Computed values

crystal; symmetry; method; result
Ba2BiSbS5; #36; r2SCAN+rVV10; "average net Bader charge per Ba atom 1.50 e; average net Bader charge per Bi atom 1.33 e; average net Bader charge per Sb atom 1.19 e; average net Bader charge per S atom -1.10 e"
ScTaIr2Sb2; #31; DFT (r2SCAN); "average net Bader charge per Sc atom 1.61 e; average net Bader charge per Ta atom 1.55 e; average net Bader charge per Ir atom -1.65 e; average net Bader charge per Sb atom 0.07 e"
Sc8Ga2Sn; C2/m; DFT (r2SCAN); density of electronic states at ε_F 0.86 per eV per atom
LaNiCuSn2; #129; DFT (r2SCAN); "N_5d(E_F) of La in states/(eV·La atom) 0.59; N_4f(E_F) of La in states/(eV·La atom) 0.091; N_3d(E_F) of Ni in states/(eV·Ni atom) 0.47; N_3d(E_F) of Cu in states/(eV·Cu atom) 0.093; N_5s(E_F) of Sn in states/(eV·Sn atom) 0.033; N_5p(E_F) of Sn in states/(eV·Sn atom) 0.32"
C12H6Cl4; #15; r2SCAN+rVV10; "m*_DOS (electrons) 4.0 mₑ; effective density of states in the conduction band at room temperature 2e+20 cm⁻³; ΔE to next CB 0.26 eV; hole effective mass m_h* 3.4 mₑ; valence-band density-of-states effective mass 6.0 mₑ; valence band effective density of states N_v at room temperature 3.7e+20 cm⁻³"
SrRuSi; P4/nmm; DFT (r2SCAN); compression modulus 33 GPa
Sr2TaIr4Ge3; #115; DFT (r2SCAN); "L* 71; color coordinate a* 10; CIE b* -1; chroma (C*_ab) 10"
Na2NiRh2Se6; #12; DFT (r2SCAN); computed band gap E_g 0.5 eV
LaCe2O4I; P4/mmm; r2SCAN+U; V/N 21 A^3/atom
Rb2CaEuBi2; #115; r2SCAN+rVV10; V/N 44 A^3/atom
RbTlNpBr6; P-31c; r2SCAN+U; "onset of opposite-spin states below the top of the valence band 0.03 eV; conduction band edge splitting ΔE_c between spin channels 0.83 eV"
Sr2CrO4Cl; #57; r2SCAN+U; "abs(C_Q) for Cl 5.44 MHz; highest-frequency Cl NQR line 2.79 MHz"